{"compound": "bare RuAl(110)", "system": "ordered monolayer of the amine C10H6F17N (R-NH2 → RNH2*, R = 1H,1H,2H,2H-perfluorodecyl)", "method": "r2SCAN+rVV10 on rev-vdW-DF2 geometries", "remark": "not checked against measurements; r2SCAN+rVV10's magnetism here may be an artefact; a small difference, which magnifies errors", "ΔE per added molecule (2.28 → 2.66 molecules/nm², ΔE < 0 favorable) [eV]": -1.4, "ΔE per added molecule (2.66 → 3.19 molecules/nm², ΔE < 0 favorable) [eV]": -2.3}
{"compound": "InAl3P4", "space_group": "P-43m", "system": "ruthenium interstitial defect, an ordered alloy", "method": "G0W0 from r2SCAN + r2SCAN relaxation energies", "remark": "a lower state may be missing; less sure for a partly filled d or f shell; a charge may not be stable; the host's gap may be too narrow; not converged with the cell's size; not checked against measurements", "(-2/-1) thermodynamic transition level above the valence band edge [eV]": 2.29}
{"compound": "HfB2", "space_group": "P6/mmm", "system": "V_B–Cl complex, Cl next to 1 B", "method": "RPBE on rescaled r2SCAN geometries", "remark": "not checked against measurements", "E_b of interstitial Cl to the vacancy (no ZPE, E_b > 0 for attraction) [eV]": 5.82, "E_b(Cl–vacancy) for interstitial Cl (positive = bound, incl. r²SCAN ZPE) [eV]": 5.86}
{"compound": "bulk NiO crystal", "space_group": "Fm-3m", "system": "etch reaction NiO(s) + 2 HCl(g) + pyridine(g) → NiCl2(py)(g) + H2O(g) (py = pyridine)", "method": "ωB97M-V//r2SCAN+rVV10", "remark": "only r2SCAN+rVV10 has a lab check's verdict", "overall reaction energy per atom removed [eV]": -0.36}
{"compound": "hexagonal La2O3", "space_group": "P-3m1", "system": "Ag on La's site", "method": "HSE06", "Ag dopant offset from the lattice site at q = -4 [Å]": 0.83}
{"compound": "one Ca atom on free-standing monolayer 1H-MoTe2 with two Te vacancies, one in each face and as close as they can be", "system": "where it lands, in a periodic sheet of 61 atoms", "method": "HSE06+rVV10 on r2SCAN+rVV10 geometries", "highest occupied level relative to vacuum on the atom side [eV]": -4.67, "absolute LUMO level on the vacuum scale, atom side [eV]": -3.51}
{"compound": "elementary step HCHO* → CH2* + O* on CH2CHCH2-covered Ir(111) with 2.9 preadsorbed CH2CHCH2 per nm²", "system": "1.03 nm² cell", "method": "r2SCAN+rVV10//rev-vdW-DF2", "remark": "the same calculation in rev-vdW-DF2 missed its lab check on clean surfaces' barriers; any barrier to entering the layer is left out", "E_TS − E(gas-phase reactant) [eV]": -0.22}
{"compound": "Y-doped rock-salt MgO with 2 Mg vacancies (4 Y for Mg in 16 formula units)", "system": "lowest arrangement found, stress-free, space group C2, pseudocubic axes a ≤ b ≤ c, single domain at 0 K and fixed strain", "method": "r2SCAN+rVV10 with PBEsol's Born charges and ε∞", "remark": "not checked against measurements; r2SCAN+rVV10 misses the rise in permittivity seen in real (Be,Mg)O films", "c-axis relative permittivity between −1 and +1 MV/cm": 29.8, "polarization change ΔP from 0 to 1 MV/cm along the stiffer of the ±c directions [μC cm⁻²]": 2.51, "stored energy per unit volume at 1 MV/cm applied along c in the stiffer sense [J/cm³]": 1.23, "electric polarisation induced by a 1 MV/cm field in the more polarisable sense of the c axis [μC cm⁻²]": 2.59, "W_st at 1 MV/cm (field along the softer of ±c) [J/cm³]": 1.28}
{"compound": "yttrium at the Σ5 (210)[001] symmetric tilt grain boundary in bcc molybdenum", "system": "one solute atom per 0.89 nm²", "method": "PBEsol", "remark": "only its sign in r2SCAN was checked against measurements", "solute-induced change in the work of separation per solute atom in the Rice-Wang model, lowest-energy site on either fracture surface (negative = embrittling) [eV]": -2.10}
{"compound": "gaseous Zr(MeCp)", "system": "name: (methylcyclopentadienyl)zirconium", "method": "G0W0@ωB97X-D3(BJ)//ωB97X-D3(BJ)", "remark": "not checked against measurements; a ground state's spin is unsure", "binding energy of occupied level 19 counted down from the HOMO, degenerate levels counted once [eV]": 26.5, "binding energy of occupied level 20 counted down from the HOMO, degenerate levels counted once [eV]": 33.7, "binding energy of occupied level 21 counted down from the HOMO, degenerate levels counted once [eV]": 35.4}
{"compound": "a shorted capacitor of polar (Pca21) ZrO2 (001) between Ru(0001) electrodes", "system": "8 cation planes thick, hcp Ru strained to fit the film, abrupt single-domain model, polarization counted from cubic fluorite, polarized from bottom to top, with one O moved from the film's outermost layer into the electrode at the bottom interface, one per 80 Å², neutral cell, planes counted from the interface that the polarization points away from", "method": "r2SCAN+rVV10", "remark": "not checked against measurements; the electrode is strained by up to 5.5%", "electronic density of states D(E_F) in cation layer 7 [per eV per cation]": 0.0060, "electronic density of states D(E_F) in cation layer 8 [per eV per cation]": 0.13}
{"compound": "amorphous In-Ga-Zn-O (In:Ga:Zn = 3:2:1)", "system": "metal with a share of the trapped electrons at an O vacancy holding one H (charge -1; with two electrons trapped on metals)", "method": "HSE06 on r2SCAN geometries", "remark": "such values missed their lab check; a learned potential made the glass; most sites may ionize in a larger cell; some sites include a lasting rearrangement of the glass; most sites are probably less stable than at charge +1", "mean absolute ⁷¹Ga quadrupolar coupling constant C_Q over 18 sites where that atom is Ga [MHz]": 24.1, "min abs(C_Q) of ⁷¹Ga for 18 sites with Ga as that atom [MHz]": 6.2, "max abs(C_Q) of ⁷¹Ga for 18 sites with Ga as that atom [MHz]": 49.0, "⁷¹Ga NMR C_Q magnitude spread (1σ, 18 sites where that atom is Ga) [MHz]": 11.8, "mean abs. C_Q(⁷¹Ga), 13 GaO_3 sites [MHz]": 25.2, "mean abs. C_Q(⁷¹Ga), 3 GaO_4 sites [MHz]": 11.6}